First-principles data

TiSi2 (Fddd), free-standing 1.24 nm thick (010) film, with a the shortest axis and c the longest, 18 atomic layers, both faces Si-terminated and cut 0.72 Å above the next Ti layer, with 4.9 N atoms/nm² adsorbed in an ordered layer on the top face by r2SCAN (remark: partly reconstructed from the ideal cut) → relaxed interlayer distance between layers 1 and 2 from the top 0.771 Å, relaxed interlayer distance between layers 2 and 3 from the top 0.852 Å, relaxed interlayer distance between layers 3 and 4 from the top 0.545 Å